Lu₂Si₂O₇ (space group P2₁/c, #14)
functional: SevenNet-0 (machine-learned potential)
lowest optical phonon at the zone centre (negative if imaginary): 56.60 cm⁻¹

Co₉TiTa₂ (space group P3̄m1, #164), +1.5% biaxial strain in the (0001) plane
functional: r2SCAN meta-GGA
lowest optical phonon at the zone centre (negative if imaginary): 103.6 cm⁻¹

LaCaNaBr₆ (space group P3, #143), on the lattice of NaSrLaBr6
functional: DFT (PBEsol)
lowest optical phonon at the zone centre (negative if imaginary): 48.37 cm⁻¹
mean electronic relative permittivity: 4.185
long-wavelength refractive index (mean over directions): 2.046
birefringence (extraordinary less ordinary index): 0.048

SiC (space group I2₁2₁2₁, #24), at 5 GPa
functional: DFT (PBEsol)
lowest optical phonon at the zone centre (negative if imaginary): 218.8 cm⁻¹

MoSi2-type PdTi₂, +1.5% biaxial strain in the (110) plane
functional: PET-MAD-S 1.6 (machine-learned potential)
lowest optical phonon at the zone centre (negative if imaginary): 150.6 cm⁻¹

Na2CsNbO4 (space group I-42m), on the lattice of Na2TlNbO4
functional: GAM
lowest optical phonon at the zone centre (negative if imaginary): 94.58 cm⁻¹
mean electronic relative permittivity: 2.898
long-wavelength refractive index (mean over directions): 1.702
birefringence (extraordinary less ordinary index): 0.006

GeC (space group P42/mnm), on the lattice of SiC
functional: r2SCAN meta-GGA
lowest optical phonon at the zone centre (negative if imaginary): -51.72 cm⁻¹

Mg₃HgTe₄ (space group Amm2, #38), -2% uniaxial strain along [001]
functional: DFT (PBEsol)
lowest optical phonon at the zone centre (negative if imaginary): 23.61 cm⁻¹